DFT results

According to r2SCAN meta-GGA, Ce-doped orthorhombic Pbcn Hf0.5Zr0.5O2 with 6.25% of cation sites doped (in-plane lattice fixed to the polar phase's (111) plane at +3% biaxial strain, most stable orientation of this phase, one Hf15Zr15Ce2O64 special quasirandom structure) (remark: not checked against measurements) has an energy relative to the polar Pca21 film of 14.8 meV per formula unit. At the r²SCAN+rVV10 level, Hf0.5Zr0.5O2 + 6.25 at.% Ti (cation basis), orthorhombic Pbca, antipolar (in-plane lattice fixed to the polar phase's (111) plane at +2% biaxial strain, most stable orientation of this phase, one Hf15Zr15Ti2O64 special quasirandom structure) (remark: not checked against measurements) shows an energy relative to the polar Pca21 film of 5.0 meV per formula unit. According to HSE06 on r²SCAN+rVV10 geometries, antipolar orthorhombic (Pbca) HfO2 with Ba on 3.12% of the cation sites and compensating vacancies on 1.56% of the O sites (clamped to the polar phase's (001) plane at -2% biaxial strain, in its own lowest orientation, one quasi-random Hf31BaO63 cell) (remark: not checked against measurements) has an energy relative to the polar Pca21 film of -56.5 meV per formula unit. According to r²SCAN+rVV10, antipolar orthorhombic Pbca Hf0.5Zr0.5O2 (in-plane lattice fixed to the polar phase's (111) plane at +3% biaxial strain, most stable orientation of this phase, one Hf16Zr16O64 special quasirandom structure) (remark: not checked against measurements) has an energy relative to the polar Pca21 film of 2.0 meV per formula unit. According to r2SCAN meta-GGA, polar orthorhombic (Pca21) Hf0.5Zr0.5O2 with Ga on 6.25% of the cation sites and compensating vacancies on 1.56% of the O sites (clamped to the polar phase's (111) plane at +1% biaxial strain, in its own lowest orientation, one quasi-random Hf15Zr15Ga2O63 cell) (remark: not checked against measurements) has an energy relative to the polar Pca21 film of 0.0 meV per formula unit. According to DFT (PBEsol), Al-substituted m-phase HfO2 (P21/c) with an Al cation fraction of 6.25% and a compensating O-vacancy fraction of 1.56% (in-plane lattice fixed to the polar phase's (111) plane at -1% biaxial strain, most stable orientation of this phase, one Hf30Al2O63 special quasirandom structure) (remark: not checked against measurements; the monoclinic phase is strongly distorted) has an energy relative to the polar Pca21 film of -5.2 meV per formula unit. At the r2SCAN meta-GGA level, Y-substituted m-phase Hf0.5Zr0.5O2 (P21/c) with an Y cation fraction of 6.25% and a compensating O-vacancy fraction of 1.56% (in-plane lattice fixed to the polar phase's (111) plane at 0% biaxial strain, most stable orientation of this phase, one Hf15Zr15Y2O63 special quasirandom structure) (remark: not checked against measurements; the monoclinic phase is strongly distorted) shows an energy relative to the polar Pca21 film of 26.5 meV per formula unit. At the r²SCAN+rVV10 level, monoclinic P21/c Hf0.5Zr0.5O2 doped with 6.25% Ge on the cation sites (in-plane lattice fixed to the polar phase's (001) plane at -1% biaxial strain, most stable orientation of this phase, one Hf15Zr15Ge2O64 special quasirandom structure) (remark: not checked against measurements) shows an energy relative to the polar Pca21 film of -23.9 meV per formula unit. At the DFT-LDA level, antipolar Pbca-ZrO2 with 3.12% of the host cations replaced by barium and 1.56% of the oxygen sites left vacant to compensate (in-plane lattice fixed to the polar phase's (001) plane at +1% biaxial strain, most stable orientation of this phase, one Zr31BaO63 special quasirandom structure) (remark: not checked against measurements) shows an energy relative to the polar Pca21 film of -18.4 meV per formula unit. At the DFT-LDA level, baddeleyite-type (P21/c) HfO2 with 3.12% of O sites left empty and no charge compensation of the vacancies (lattice-matched to the (111) plane of the polar phase at -2% biaxial strain, in its own lowest-energy orientation, Hf32O62 supercell) (remark: not checked against measurements; the monoclinic phase is strongly distorted) shows an energy relative to the polar Pca21 film of 20.1 meV per formula unit. According to DFT (PBEsol), tetragonal (P42/nmc) ZrO2 with Ti on 6.25% of the cation sites (clamped to the polar phase's (111) plane at -1% biaxial strain, in its own lowest orientation, one quasi-random Zr30Ti2O64 cell) (remark: the same calculation in r2SCAN+rVV10 missed its lab check) has an energy relative to the polar Pca21 film of 13.9 meV per formula unit. According to HSE06 on r²SCAN+rVV10 geometries, polar orthorhombic (Pca21) Hf0.5Zr0.5O2 with Al on 6.25% of the cation sites and compensating vacancies on 1.56% of the O sites (in-plane lattice fixed to the polar phase's (111) plane at -2% biaxial strain, most stable orientation of this phase, one Hf15Zr15Al2O63 special quasirandom structure) (remark: not checked against measurements; the polar phase is strongly distorted; the best-oriented polar phase is strongly distorted) has an energy relative to the polar Pca21 film of 0.0 meV per formula unit. At the DFT (PBEsol) level, monoclinic (P21/c) ZrO2 with Ge on 6.25% of the cation sites (clamped to the polar phase's (001) plane at +1% biaxial strain, in its own lowest orientation, one quasi-random Zr30Ge2O64 cell) (remark: not checked against measurements) shows an energy relative to the polar Pca21 film of -46.9 meV per formula unit. At the r²SCAN+rVV10 level, ZrO2 in the tetragonal P42/nmc phase with 6.25% silicon substitution on the cation sublattice (in-plane lattice fixed to the polar phase's (111) plane at -1% biaxial strain, most stable orientation of this phase, one Zr30Si2O64 special quasirandom structure) (remark: this method missed its lab check) shows an energy relative to the polar Pca21 film of -50.3 meV per formula unit. According to DFT (PBEsol), Ca-substituted m-phase ZrO2 (P21/c) with a Ca cation fraction of 3.12% and a compensating O-vacancy fraction of 1.56% (in-plane lattice fixed to the polar phase's (001) plane at +2% biaxial strain, most stable orientation of this phase, one Zr31CaO63 special quasirandom structure) (remark: not checked against measurements) has an energy relative to the polar Pca21 film of -76.5 meV per formula unit. According to HSE06 on r²SCAN+rVV10 geometries, ZrO2 + 6.25 at.% Ce (cation basis), orthorhombic Pbca, antipolar (in-plane lattice fixed to the polar phase's (111) plane at +3% biaxial strain, most stable orientation of this phase, one Zr30Ce2O64 special quasirandom structure) (remark: not checked against measurements) has an energy relative to the polar Pca21 film of 15.2 meV per formula unit.